{"formula": "Mg3NF3", "sg": "Pm-3m, no. 221", "xc": "G₀W₀@r2SCAN, before the exciton", "calculated G₀W₀ quasiparticle gap (excitonic effects neglected) [eV]": 7.11}
{"formula": "CdSiAsP", "sg": "Cc, no. 9", "xc": "G₀W₀@r2SCAN, before the exciton", "calculated G₀W₀ quasiparticle gap (excitonic effects neglected) [eV]": 1.92}
{"formula": "Mg2Ge3O8", "sg": "C2/m, no. 12", "xc": "G₀W₀@r2SCAN, before the exciton", "calculated G₀W₀ quasiparticle gap (excitonic effects neglected) [eV]": 6.33}
{"formula": "Rb2HfF6", "sg": "P-3m1", "xc": "G₀W₀@r2SCAN, before the exciton", "calculated G₀W₀ quasiparticle gap (excitonic effects neglected) [eV]": 11.91}
{"formula": "Cd3TeS2", "sg": "Fdd2", "xc": "G₀W₀@r2SCAN, before the exciton", "calculated G₀W₀ quasiparticle gap (excitonic effects neglected) [eV]": 1.91}
{"formula": "Zn8SbO5(BO3)2(OH)3", "sg": "C2, no. 5", "xc": "G₀W₀@r2SCAN, before the exciton", "calculated G₀W₀ quasiparticle gap (excitonic effects neglected) [eV]": 2.43}
{"formula": "AgMg2InSe4", "sg": "Pmn2_1, no. 31", "xc": "G₀W₀@r2SCAN, before the exciton", "calculated G₀W₀ quasiparticle gap (excitonic effects neglected) [eV]": 2.65}
{"formula": "ErZnAsO", "sg": "P4/nmm, no. 129", "xc": "G₀W₀@r2SCAN, before the exciton", "remark": "4f levels left out", "calculated G₀W₀ quasiparticle gap (excitonic effects neglected) [eV]": 2.08}